{"compound": "Sn2GeC5", "space_group": "No. 44", "method": "HSE", "remark": "doubtful: it includes the strain energy of another functional's geometry", "heat of formation [eV/atom]": 1.1}
{"compound": "Ga2Al2Co3Mn", "space_group": "No. 99", "method": "GGA-PBEsol", "heat of formation [eV/atom]": -0.4}
{"compound": "SnCaRb2Te4", "space_group": "No. 121", "method": "r²SCAN", "heat of formation [eV/atom]": -1.1}
{"compound": "InNaAs", "space_group": "No. 12", "method": "LDA", "remark": "doubtful: it includes the strain energy of another functional's geometry", "heat of formation [eV/atom]": -0.3}